DFT results

According to PBEsol on rescaled r2SCAN geometries, an additional O atom in a-Ti$_{38}$B$_{25}$N$_{37}$ (average over simulation cells, zero-point energy not included) (remark: not checked against measurements; a cell of the glass isn't fully settled; the settled glass's own saddles weren't calculated, which makes the barrier unsure; a most stable site has a host atom moved to another place, and a lower one may have been missed; a site's energy may be too low, if the glass itself settled; for H in metallic glasses such barriers are mostly above the measured ones; a learned potential made the glass) has a diffusion activation energy of 3.27 eV.